According to r2SCAN meta-GGA, Sr₃GeO₅ in No. 108 has a magnetization M of 0.00 Bohr magnetons per atom.
According to Meep, on r2SCAN, Cu₂HfGa in No. 225 has a wire-grid polarizer extinction ratio at 365 nm of 30.0 dB and a transmission of the wire grid at 365 nm of 65 %.